DFT results

Q: What does r2SCAN give for hexagonal La2B3N3 (space group P-62m, #189)?
A: The net magnetization is 0.00 μB/atom.

Q: What does PET-OMAD, anharmonic (SCPH), static frequency at 300 K, on a structure that the potential relaxed and DFT didn't give for SrAlSbTe (space group P3m1) (temperature: 300)?
A: The static frequency of the lowest Γ-point optical phonon at 300 K from SCPH with a machine-learned potential is 52 1/cm.